Computed values

Formula & Case & Method & Remark & Fermi-referenced Mo 3d5/2 XPS binding energy calibrated to a single measured peak [eV] & Binding energy offset of the molybdenum 3d5/2 photoemission peak from the substrate's own peak [eV] \\
\hline
Mo(110) with half a monolayer of O adsorbed at three-fold hollows in a (2×1) pattern & Mo atom (in F4Mo; bonded to 4 F, and to 2 O of the surface) of reacted MoF6 (split into F4Mo (on Mo and O) and 2 × F (on Mo)), coverage 0.89 × 10¹⁴ cm⁻² & RPBE ΔSCF on r2SCAN+rVV10 geometries & its lab check passed, but had no case like this; other products may be lower; less sure for a transition metal in a compound & 230.44 & 2.54 \\